- H$_3$PO$_4$-facilitated splitting of the Si–N linkage of Si(NH$_2$)$_2$F-NHSiH$_3$ (a molecular model of silicon nitride) by water in aqueous media, 3 further explicit waters, etchant at 1 mol/L, associative path: ωB97M-V/SMD//B3LYP-D4 (remark: this method missed its lab check) electronic energy of the sixth intermediate relative to the separated reactants (adduct) -127.4 kJ/mol, electronic energy of the seventh transition state relative to the separated reactants (2 H transfers) -117.3 kJ/mol, electronic energy of the seventh intermediate relative to the separated reactants (adduct) -172.9 kJ/mol, electronic energy of the eighth transition state relative to the separated reactants (Si-N breaks) -128.9 kJ/mol, ΔE$_{elec}$ of the product complex vs. separated reactants -166.1 kJ/mol